Calculated properties

According to DFT (r2SCAN), N at an interstitial site in the Σ9(114)[1-10] symmetric tilt grain boundary of bcc Mo (GB coverage: 1 N/(0.21 nm²), loading: tension along the GB normal, T: 0 K, lateral lattice: fixed, bicrystal: 36 sites, min. width: 4.5 Å, GB spacing: 14 Å, strain reference: clean bicrystal length) has a distance between the Mo-N neighbours that the load stretches most (at the highest stress) of 2.62 Å, a radius of the largest void, to the nearest nucleus (at the highest stress) of 2.1 Å and a largest lateral slip between neighbouring atoms (at the highest stress) of 0.2 Å.